Computed values

At the hybrid DFT (HSE06) level, the (010) surface of orthorhombic Cd₂ZnS₃ (cadmium zinc sulfide) in Pmn2₁ (12.1 Å thick layer) shows an E_vac − E_VBM of 6.52 eV.
At the PET-OMat-S (machine-learned potential) level, substitutional manganese on the cobalt site (Mn_Co) in orthorhombic Ir-Co compound Ir₃Co in Imm2 (1/9 substitution) shows an energy of substitution of -0.69 eV.
At the SevenNet-l3i5+D3(BJ) (machine-learned potential) level, substitutional gallium on the magnesium site (Ga_Mg) (4-fold site) in trigonal Mg₃Nb₆O₁₁ (magnesium niobium oxide) in P3̄m1 (1/6 substitution) shows an energy of substitution of 2.74 eV.
According to SCAN+rVV10, substitutional tin on the indium site (Sn_In) in rhombohedral LiInPb₂O₆ (lithium indium lead oxide) in R3 (1/4 substitution) (remark: doubtful: it includes the strain energy of another functional's geometry) has an energy of substitution of -0.63 eV.
At the DFT-PBEsol level, substitutional phosphorus on the silicon site (P_Si) (site 2 of 3) in rhombohedral Ge₃Si₃C₈ in R3m (8.33% P substitution) shows a computed largest energy gap near the Fermi level of 0.249 eV and a computed HOMO-LUMO energy gap ΔEHL of 0.000 eV.
According to DFT (r2SCAN), the (100) surface of tetragonal Mg-Ce-Ni compound MgCe₂Ni₂ in P4/mbm (3.7 Å thick layer) has a surface energy γ of 1.09 J/m^2.
According to DFT (r2SCAN), Y2Tl2SSe3 in P3m1 has a unit-cell parameter a of 4.121 Å and a length of lattice vector c of 15.44 Å.
According to hybrid DFT (HSE06), trigonal MoZnInF₆ (molybdenum zinc indium fluoride) in P312 has a computed band gap Eg of 3.64 eV.
At the hybrid DFT (HSE06) level, hexagonal Au-Ga-Sn compound Au₂Ga₂Sn in P6₃/mmc (remark: doubtful: it includes the strain energy of another functional's geometry) shows a formation energy per atom of -0.20 eV atom⁻¹.
At the HSE12 level, monoclinic Cd₃In₂GeO₈ in Cm shows a computed largest energy gap near the Fermi level of 2.270 eV and a computed HOMO-LUMO energy gap ΔEHL of 2.270 eV.
According to DFT-PBEsol, Cu substituting for Ni in CaNiN in P42/mmc (1 in 8) has an electronic density of states near the Fermi level (within about 0.4 eV) of 0.476 states/eV per atom, a DOS spin polarization near EF of -4.46 % and a largest on-site spin moment of 0.476 μ_B.
At the HISS level, a sheet of TiS2I2 in P-1 (2 layers) shows a computed band gap Eg of 2.12 eV.
According to PBEsol+SOC, a neutral hydrogen self-interstitial (Hᵢ) in monoclinic H₃CuZnO₃Cl in P2₁/m (36 atoms per supercell) has a net spin magnetic moment per cell of 2.99 μ_B, a largest on-site spin moment of 0.575 μ_B and a max. abs. orbital moment on a single atom of 0.052 μ_B.
According to DFT (r2SCAN), the (110) surface of orthorhombic Zr₂Co₃Si₄ (zirconium cobalt silicide) in Cmce (4.8 Å thick layer) has a surface energy γ of 2.31 J/m^2.
At the SevenNet-l3i5 (machine-learned potential) level, Ru2IrO6 in P-3m1 shows an arithmetic mean of the Voigt and Reuss shear moduli of 86.34 GPa, a VRH Young's modulus of 234.3 GPa, a c11 of 393.4 GPa, a c12 of 216.8 GPa, a c13 of 225.0 GPa and a c33 of 340.3 GPa.
At the DFT (LDA) level, AuAlTe2 in I-42d shows a c44 of 24.90 GPa, a ν_VRH of 0.367, an aggregate compressional wave velocity VP of 3.570 km s⁻¹, a S-wave velocity of the polycrystalline material of 1.638 km s⁻¹ and a Debye temperature derived from elastic moduli of 178.8 K.
At the r²SCAN+rVV10 level, the (010) surface of monoclinic Ni-Cu compound Ni₃Cu₇ in C2/m (5.3 Å thick layer) (remark: doubtful: it includes the strain energy of another functional's geometry) shows a surface energy γ of 2.36 J/m^2.
According to optPBE-vdW, substitutional phosphorus on the selenium site (P_Se) in monoclinic PtPdTe₂Se₂ in P2₁/c (1/8 substitution) (remark: doubtful: it includes the strain energy of another functional's geometry) has an energy of substitution of 0.16 eV.
At the hybrid DFT (HSE06) level, the (101̄0) surface of trigonal IrNi₂Sb₆ (iridium nickel antimonide) in P3̄1m (11.5 Å thick layer) shows a workfunction of 4.67 eV.
At the HSE03 level, tetragonal Nb-Ir-Rh compound Nb₂IrRh in P4/mmm shows an electronic density of states near the Fermi level (within about 0.4 eV) of 0.712 states/eV per atom.
According to HSE06+D3(BJ), substitutional cadmium on the arsenic site (Cd_As) in monoclinic Sb₂AsS₂ in C2/m (1/6 substitution) has a computed HOMO-LUMO energy gap ΔEHL of 0.000 eV.
At the HISS level, a (001) film of Mg6Pt5Ag (about 14 Å thick ({101} on the underlying tetragonal axes)) shows a workfunction of 4.26 eV.
According to r²SCANh, monoclinic In₅Al₂Sb₇ (indium aluminum antimonide) in Cm has a computed largest energy gap near the Fermi level of 0.882 eV and a computed HOMO-LUMO energy gap ΔEHL of 0.882 eV.
At the r²SCAN+D3(BJ)-ATM level, substitutional tantalum on the tungsten site (Ta_W) (site 2 of 2) in trigonal Nb₂W₂S₇Te in P3m1 (1/6 substitution) shows an electronic density of states near the Fermi level (within about 0.4 eV) of 0.492 states/eV per atom.
According to MACE-MPA-0 (machine-learned potential), orthorhombic Zr₂V₂Cu₃AgGa₈ in Fmm2 has an arithmetic mean of the Voigt and Reuss shear moduli of 43.13 GPa, a VRH Young's modulus of 113.2 GPa, a highest Γ-point phonon frequency of the simulation cell of 222.3 1/cm, a mixing energy relative to ZrVCu₂Ga₄ and ZrVAg₂Ga₄ in the P4mm structure of 11.54 meV per atom, a ν_VRH of 0.312 and an aggregate compressional wave velocity VP of 4.644 km s⁻¹.
At the vdW-DF2 level, the (112̄0) surface of trigonal SrAl₂H₂ (strontium aluminum hydride) in P3̄m1 (11.3 Å thick layer) shows an electronic density of states near the Fermi level (within about 0.2 eV) of 0.364 states/eV per atom.
According to DFT (r2SCAN), orthorhombic Rh-Ni-Al compound RhNiAl in Fmmm has an electronic density of states near the Fermi level (within about 0.4 eV) of 0.629 states/eV per atom.
At the DFT-PBEsol level, substitutional gold on the silver site (Au_Ag) in hexagonal La₂PdAgGe₂ (lanthanum palladium silver germanide) in P6̄m2 (11.1% Au substitution) (remark: doubtful: the cells may differ in a second way, such as a distortion that only some of them made, so their differences needn't come from the stated change) shows an electronic density of states near the Fermi level (within about 0.4 eV) of 0.716 states/eV per atom.
According to PBEsol+DMFT, a neutral vacant nickel site (Va_Ni) in cubic Ni₂CuSb (nickel copper antimonide) in Fm3̄m (32 atoms per supercell) has a long-time d-shell moment in the paramagnet (maximum over sites) of 0.058 μ_B and a highest instantaneous on-site magnetic moment of the d electrons of 0.935 μ_B.
At the TM level, tetragonal YZr₂N₃ (yttrium zirconium nitride) in I4/mmm shows a computed band gap Eg of 0.00 eV.
According to HISS, anti-post-perovskite V₃PN has an electronic density of states near the Fermi level (within about 0.2 eV) of 0.337 states/eV per atom.
According to r²SCAN+rVV10, a neutral polonium self-interstitial (Poᵢ) in hexagonal NiPo (nickel polonide) in P6₃/mmc (32 atoms per supercell) has an electronic density of states near the Fermi level (within about 0.4 eV) of 0.627 states/eV per atom.